First-principles data

- InAlP2 (P-4m2) with Sn on 12.5% of the In sites (1.4×10²¹ cm⁻³), ordered alloy, periodic array of neutral dopants, at the undoped r2SCAN lattice, no spin-orbit coupling: TASK on r2SCAN geometries (remark: not checked against measurements; its carriers are neither clearly free nor bound) proportion of the CBM wavefunction residing on Sn 11 %, conduction-band-edge spin splitting ΔE$_{c}$ (minority − majority) 0.050 eV